Computed values

At the r2SCAN+rVV10 level, C17H18OS2 (space group Iba2) shows an electron effective mass m* of 2.70 mₑ.
At the r2SCAN level, tungsten chromium aluminum carbide (W4Cr2Al3C3) (space group C2/c, No. 15) shows a magnetization M of 0.36 μB/atom.
According to r2SCAN, the Ca-Cu-In compound Ca2Cu2In (space group Immm, No. 71) has an EFG tensor eigenvalue Vzz for Ca of 1.09 ×10²¹ V/m², a Ca-site field-gradient asymmetry parameter of 0.36, an absolute value of the nuclear quadrupole coupling constant of calcium of 1.08 MHz, a highest nuclear quadrupole resonance frequency of calcium of 0.228 MHz, an EFG tensor eigenvalue Vzz for Cu of 5.27 ×10²¹ V/m² and a Cu-site field-gradient asymmetry parameter of 0.27.
According to r2SCAN, potassium lithium iridium oxide (K3LiIr2O9) (space group P63/mmc, No. 194) has a modulus of the Ir atomic spin moment with SO coupling of 0.51 μ_B.